Calculated properties

| Crystal | Symmetry | System | Functional | Remark | Result |
|---|---|---|---|---|---|
| indium gallium selenide InGaSe<sub>3</sub> | - | 2D form, in-plane uniaxial ε = -2%, ⊥ shortest lattice translation | DFT-PBE | - | energy relative to the unstrained cell 2.394 meV/atom; uniaxial stress, positive in tension -1.349 N/m |
| silver indium iodide AgInI<sub>2</sub> | - | 2D form, uniaxial ε = -0.8% along the shortest lattice translation | MACE-MPA-0 (machine-learned potential) | - | energy relative to the unstrained cell 0.118 meV/atom; uniaxial stress, positive in tension -0.092 N/m |
| hexagonal-diamond Ge | P6<sub>3</sub>/mmc | -0.5% [11-20] uniaxial strain | DFT-PBEsol | - | energy relative to the unstrained cell 0.212 meV/atom; uniaxial stress, positive in tension -0.651 GPa |
| Ba2HgZnO4 | P2 | +4.5% biaxial strain in the (100) plane, other dimensions held | MACE-MPA-0 (machine-learned potential) | - | energy relative to the unstrained cell 32.85 meV/atom; mean in-plane stress, positive in tension 5.417 GPa |
| half-Heusler MgCuBi | - | +2.25% (110) biaxial strain, out-of-plane dimension fixed | PET-OMAD-S (machine-learned potential) | - | energy relative to the unstrained cell 8.363 meV/atom; mean in-plane stress, positive in tension 2.662 GPa |
| ordered Ge<sub>0.125</sub>Si<sub>0.875</sub> | P-4m2 | ε<sub>biax</sub> = -2% in the (001) plane | revPBE | - | energy relative to the unstrained cell 8.793 meV/atom; mean in-plane stress, positive in tension -3.412 GPa |
| In4GaPAs4 | R3m | +2.4% uniaxial strain along [0001], other dimensions held | DFT-PBEsol | - | energy relative to the unstrained cell 5.174 meV/atom; uniaxial stress, positive in tension 2.600 GPa |
| ordered W<sub>0.25</sub>Mo<sub>0.75</sub>SSe | P3m1 | ε<sub>biax</sub> = -2% in the (0001) plane | MACE-MPA-0+D3(BJ) (machine-learned potential) | - | energy relative to the unstrained cell 14.13 meV/atom; mean in-plane stress, positive in tension -6.205 GPa |
| rhombohedral perovskite CsGeCl<sub>3</sub> | - | +1.5% (0001) biaxial strain, out-of-plane dimension fixed | DFT-PBE | - | energy relative to the unstrained cell 0.566 meV/atom; mean in-plane stress, positive in tension 0.290 GPa |
| Ag3Cu3Sn2 | Pm | +1% biaxial strain in the (001) plane | PET-OMat-S (machine-learned potential) | - | energy relative to the unstrained cell 0.644 meV/atom; mean in-plane stress, positive in tension 0.588 GPa |
| Li2SiO3 | Cmc21 | -0.8% biaxial strain in the (100) plane | PET-OMat-S (machine-learned potential) | - | energy relative to the unstrained cell 0.610 meV/atom; mean in-plane stress, positive in tension -1.246 GPa |
| SnMoSe4 | - | sheet, +2.4% uniaxial strain in its plane, at right angles to a shortest lattice vector | PET-OMat-S (machine-learned potential) | - | energy relative to the unstrained cell 3.536 meV/atom; uniaxial stress, positive in tension 1.218 N/m |
| ordered Sn<sub>0.125</sub>Si<sub>0.875</sub>C | R3m | ε<sub>biax</sub> = +2% in the (0001) plane | PET-OMAD-S (machine-learned potential) | - | energy relative to the unstrained cell 13.64 meV/atom; mean in-plane stress, positive in tension 9.448 GPa |
| Pb3Se2Te | P-3m1 | -0.75% biaxial strain in the (0001) plane | DFT-PBEsol | - | energy relative to the unstrained cell 0.771 meV/atom; mean in-plane stress, positive in tension -0.527 GPa |
| W-Mo compound W<sub>4</sub>Mo<sub>3</sub> | Fmmm | ε<sub>biax</sub> = +0.5% in the (001) plane | EAM (force field) | - | energy relative to the unstrained cell 1.253 meV/atom; mean in-plane stress, positive in tension 2.509 GPa |
| zinc-blende GaAs | F-43m | +1% uniaxial strain along [111] | DFT-r2SCAN | - | energy relative to the unstrained cell 0.979 meV/atom; uniaxial stress, positive in tension 1.393 GPa |
| ordered TiTa<sub>0.5</sub>Nb<sub>0.5</sub>O<sub>4</sub> | Pm | +2.4% (100) biaxial strain, out-of-plane dimension fixed | PET-OMat-S (machine-learned potential) | - | energy relative to the unstrained cell 17.15 meV/atom; mean in-plane stress, positive in tension 9.356 GPa |
| PbIn2O4 | Ama2 | +1.5% shear strain between [001] and [010] | DFT-PBEsol | - | energy relative to the unstrained cell 0.141 meV/atom; shear stress 0.166 GPa |
| ordered Sn<sub>0.25</sub>Ge<sub>0.375</sub>Si<sub>0.375</sub> | Pm | ε<sub>biax</sub> = -2.4% in the (001) plane | GFN1-xTB (tight binding) | doubtful: this method may have relaxed the cell to another structure than the given one | energy relative to the unstrained cell 8.437 meV/atom; mean in-plane stress, positive in tension 0.693 GPa |
| ordered Cd<sub>0.2</sub>Hg<sub>0.8</sub>S | I-4m2 | +4.5% [110] uniaxial strain | DFT (LDA) | - | energy relative to the unstrained cell 4.129 meV/atom; uniaxial stress, positive in tension 1.286 GPa |
| ordered Mg<sub>0.75</sub>Zn<sub>0.25</sub>O | Pm-3m | ε<sub>biax</sub> = -1.6% in the (001) plane | SCAN | - | energy relative to the unstrained cell 5.648 meV/atom; mean in-plane stress, positive in tension -6.011 GPa |
| C15 LaNi<sub>2</sub> | Fd-3m | ε<sub>biax</sub> = +0.5% in the (111) plane | MACE-MPA-0 (machine-learned potential) | - | energy relative to the unstrained cell 0.363 meV/atom; mean in-plane stress, positive in tension 0.703 GPa |
| rutile-type CaBr<sub>2</sub> | P4<sub>2</sub>/mnm | +2% [110] uniaxial strain | MACE-MPA-0 (machine-learned potential) | - | energy relative to the unstrained cell 1.647 meV/atom; uniaxial stress, positive in tension 0.752 GPa |
| TiV3O8 | Cm | -3.6% biaxial strain in the (001) plane, other dimensions held | PET-OMat-S (machine-learned potential) | - | energy relative to the unstrained cell 42.51 meV/atom; mean in-plane stress, positive in tension -17.20 GPa |
| AgInAsCl | I212121 | -1% biaxial strain in the (001) plane | PET-OMat-S (machine-learned potential) | - | energy relative to the unstrained cell 0.716 meV/atom; mean in-plane stress, positive in tension -0.373 GPa |
| SnHfSi<sub>2</sub>O<sub>8</sub> | Imm2 | ε<sub>biax</sub> = +1.6% in the (001) plane | PET-OMAD-S (machine-learned potential) | - | energy relative to the unstrained cell 5.314 meV/atom; mean in-plane stress, positive in tension 5.112 GPa |
| ordered Hf<sub>0.25</sub>Zr<sub>0.75</sub>O<sub>2</sub> | Amm2 | ε<sub>biax</sub> = +0.75% in the (001) plane | DFT-PBE | - | energy relative to the unstrained cell 1.916 meV/atom; mean in-plane stress, positive in tension 3.925 GPa |
| Au1 Na1 O4 Sc2 | #12 | uniaxially strained by -1.6% along [100] | MACE-MPA-0 (machine-learned potential) | - | energy relative to the unstrained cell 1.934 meV/atom; uniaxial stress, positive in tension -2.476 GPa |
| SnSSe | - | 2D form, -1.2% in-plane biaxial strain | DFT-PBEsol | - | energy relative to the unstrained cell 3.320 meV/atom; mean in-plane stress, positive in tension -1.097 N/m |
| T′-phase La<sub>2</sub>CuO<sub>4</sub> | - | +2.4% [110] uniaxial strain | DFT-PBEsol | - | energy relative to the unstrained cell 6.007 meV/atom |
| Si<sub>2</sub>GeO<sub>6</sub> | C2 | ε<sub>biax</sub> = +1.5% in the (001) plane | rigid-ion Morse (force field) | - | energy relative to the unstrained cell 1.371 meV/atom; mean in-plane stress, positive in tension 1.051 GPa |
| ordered Hf<sub>0.5</sub>Ti<sub>0.5</sub>O<sub>2</sub> | Pmmm | under +4.5% shear between [100] and [010] | PET-MAD-S 1.6 (machine-learned potential) | - | energy relative to the unstrained cell 8.313 meV/atom; shear stress 5.130 GPa |